Computed values

Formula & Symmetry & Theory & Remark & Result & lab value \\
\hline
cubic Ag (100)/tetragonal MgF2 (100) junction & - & r2SCAN+rVV10 & this method failed a lab check: work of separation & work of separation per unit area 0.348 J/m² & - \\
P63/mmc V2AlC(0001) on P63/m Si3N4(0001) & - & r2SCAN+rVV10 with HSE06 band edges & this method failed a lab check: a barrier's change between two metals on one substrate & Ec − EF at the interface 3.61 eV; EF − Ev at the interface 2.18 eV & - \\
F-43m CdS(110) on Pm-3m SrZrO3(110) & - & r2SCAN+rVV10 & - & work of separation per unit area 1.14 J/m²; shortest film–substrate distance 2.18 Å; interface dipole 1.19 eV & - \\
P63/mmc WSe2(0001) on R-3m RbTmO2(0001) & - & r2SCAN+rVV10 & - & work of separation per unit area 0.322 J/m²; shortest film–substrate distance 3.74 Å; interface dipole 2.53 eV & - \\
Ir (001) on top of wurtzite-type BeO (11−20) & - & r2SCAN+rVV10 with HSE06 band edges & - & Ec − EF at the interface 5.60 eV & - \\
cubic NbIr3 (110)/cubic ZnTe (110) junction, coincidence cell 2 & - & r2SCAN+rVV10 & this method failed a lab check: work of separation & work of separation per unit area 2.38 J/m² & - \\
tetragonal MnAl (201)/rhombohedral Bi2Te2Se (0001) junction & - & r2SCAN+rVV10 & - & shortest film–substrate distance 2.58 Å; interface dipole -0.592 eV & - \\
film of PtSi on Si (110) & - & r2SCAN with HSE06 band edges & - & Ec − EF at the interface 0.709 eV; EF − Ev at the interface 0.410 eV & PtSi on Si: Schottky barrier for electrons = 0.86 eV ((001) face, n-type, laterally homogeneous, image-force lowering not corrected, BEEM), Schottky barrier for holes = 0.22 eV (p-type Si, infrared detector diode) \\
I-43d Bi4Si3O12(100) on Fm-3m PbTe(100) & - & r2SCAN+rVV10 & - & work of separation per unit area 0.355 J/m²; shortest film–substrate distance 2.18 Å; interface dipole -0.247 eV & - \\
Li on SiGe(110) & - & r2SCAN with HSE06 band edges & - & Ec − EF at the interface 0.419 eV; EF − Ev at the interface 0.615 eV & - \\
cubic Lu2Ti2O7 (110) on a cubic Lu2Sn2O7 (110) substrate & - & r2SCAN+rVV10 with HSE06 band edges & - & VBO (Lu2Ti2O7 relative to Lu2Sn2O7) -0.0581 eV; CBO (Lu2Ti2O7 relative to Lu2Sn2O7) -0.238 eV & - \\
rhombohedral CdCl2 (0001) on a rhombohedral Sr2NI (11-20) substrate, coincidence cell 2 & - & r2SCAN+rVV10 with HSE06 band edges & - & VBO (CdCl2 relative to Sr2NI) -3.94 eV; CBO (CdCl2 relative to Sr2NI) -1.88 eV & - \\
cubic ThP (100)/cubic Ge (100) junction & - & r2SCAN+rVV10 & - & shortest film–substrate distance 3.22 Å; interface dipole -1.81 eV & - \\
orthorhombic TlAgTe (001)/cubic Si (111) junction & - & r2SCAN+rVV10 & - & shortest film–substrate distance 2.43 Å & - \\
cubic MgAl2O4 (111) on a rhombohedral Sr3V2O8 (0001) substrate & - & r2SCAN+rVV10 with HSE06 band edges & - & VBO (MgAl2O4 relative to Sr3V2O8) 1.12 eV; CBO (MgAl2O4 relative to Sr3V2O8) 3.16 eV & - \\
hexagonal WS2 (0001)/hexagonal MoS2 (0001) junction & - & r2SCAN+rVV10 & - & work of separation per unit area 0.368 J/m²; shortest film–substrate distance 3.56 Å; interface dipole -0.0374 eV & - \\
cubic CsF (100) on an orthorhombic Zn2SnO4 (001) [spinel (100)] substrate & - & r2SCAN+rVV10 with HSE06 band edges & - & VBO (CsF relative to Zn2SnO4) -2.09 eV; CBO (CsF relative to Zn2SnO4) 2.44 eV & - \\
tetragonal calcium tetrafluoroborate (Ca(BF4)2) & P4/nnc, no. 126 & hybrid DFT (HSE06) & - & computed smallest direct gap 10.52 eV & - \\
Fm-3m CaS(100) on I41/amd Mg2NF(001) & - & r2SCAN+rVV10 with HSE06 band edges & - & VBO (CaS relative to Mg2NF) -0.410 eV; CBO (CaS relative to Mg2NF) -0.687 eV & - \\
rhombohedral Al2O3 (01-12)/orthorhombic BeSiN2 (010) junction & - & r2SCAN+rVV10 & - & work of separation per unit area 3.45 J/m²; shortest film–substrate distance 1.68 Å; interface dipole -1.15 eV & - \\
Pnma Sb2S3(100) on R-3m La2GeI2(0001) & - & r2SCAN+rVV10 & - & work of separation per unit area 0.179 J/m²; shortest film–substrate distance 3.75 Å; interface dipole 0.0353 eV & - \\
R-3m CuAlO2(01-12) on F-43m CuBr(110) & - & r2SCAN+rVV10 & - & work of separation per unit area 0.307 J/m²; shortest film–substrate distance 1.99 Å; interface dipole -0.654 eV & - \\
Pt (001) on top of monazite-type LaPO4 (010) & - & r2SCAN+rVV10 with HSE06 band edges & - & Ec − EF at the interface 4.51 eV & - \\
In(101) on Ta-ended Ta2N(10−11) (ε-Fe2N structure) & - & r2SCAN+rVV10 & - & interface separation energy 3.12 J/m²; work of adhesion (capped at twice the metal surface energy) 1.03 J/m²; equilibrium wetting angle θeq 0 deg; metal–substrate distance 1.53 Å & - \\